crystal, symmetry, theory, K_0 [GPa]
MgZn2P2, "P-3m1, no. 164", r²SCAN+rVV10, 82
Ir2Si3Te3, "R-3, no. 148", r²SCAN+rVV10, 119
BaMgBiH, "P4/nmm, no. 129", r2SCAN, 31
CuPt-ordered GaAs0.5P0.5, "R3m, no. 160", r2SCAN, 80
Ba3Ga2Ge4, "P-62m, no. 189", r2SCAN, 46
Sc2ZnN, "P4/nmm, no. 129", r2SCAN, 113
L12 Pd3Sn, "Pm-3m, no. 221", r2SCAN, 167
AgCd2GaSe2S2, "Cm, no. 8", r²SCAN+rVV10, 52